[r2SCAN+rVV10] monoclinic PdSe2 (C2/m): net magnetic moment μ = 0.0 Bohr magnetons per atom